Formula & System & Theory & Remark & Shortest Sb-Ti distance from the solute [Å] & Shortest Sb-Si distance from the solute [Å] & Shortest Sb-N distance from the solute [Å] & Bader charge of the Sb solute [e] & Voronoi volume of the Sb solute [Å³] \\
\hline
Sb-for-Si substitutional defect at the coincidence heterointerface between C54 TiSi₂(001) and Ti-terminated TiN(111) & lowest-energy configuration, one solute atom per 1.38 nm² of interface, 7:19 surface-cell coincidence, in-plane rotation of 4.2°, in-plane strains of -3.1% and -3.6% in TiN, a the shortest and c the longest lattice vector & r2SCAN & an idealized interface, with no sites tried inside the TiN; may not be fully relaxed; the host has moments that may be an artifact; the interface was relaxed in a higher electronic state & 2.64 & 2.79 & 3.63 & -0.95 & 16.7 \\